Calculated properties

When the first transition state in the aqueous cleavage of the In-O bond of In(OH)2(H2O)-OGa(OH)2(H2O) (a cluster model of an oxide of In, Ga, Zn or Sn, such as IGZO or ITO) by F⁻ (3 further explicit waters, etchant at 1 mol/L, a path on which the metal first binds the new group; at this point: In-F forms) is calculated with B3LYP-D4/C-PCM, the In-O bond distance (bond to the leaving group) is 2.158 Å, the forming In–F bond distance is 2.850 Å and the angle of the bond being formed to the leaving-group bond is 60 degrees.